Simulation summary

compound; space group; case; method; result
TiMo2VSi4; Pmm2; -; r²SCAN; "lattice constant a 3.078 Å; lattice constant b 7.834 Å; lattice constant c 4.681 Å; density 5.929 g/cm³; mean distance to the nearest neighbour 2.556 Å"
Cd2Zn2S3Se; Cmm2; +3.6% [010] uniaxial strain; r²SCAN; "lattice constant a 7.990 Å; lattice constant b 8.323 Å; lattice constant c 5.624 Å; density 4.713 g/cm³; mean distance to the nearest neighbour 2.427 Å; shortest distance from Zn to its first shell of neighbours 2.366 Å"
L10 TiGa; P4/mmm; -; r²SCAN; "lattice constant a 2.798 Å; lattice constant c 3.941 Å; density 6.327 g/cm³; mean distance to the nearest neighbour 2.793 Å; shortest distance from Ga to another atom 2.793 Å"
GaAlN2; Cm; -; r²SCAN; "lattice constant a 11.54 Å; lattice constant b 3.145 Å; lattice constant c 5.441 Å; density 4.755 g/cm³; mean distance to the nearest neighbour 1.902 Å; β of the conventional cell 118.1 °"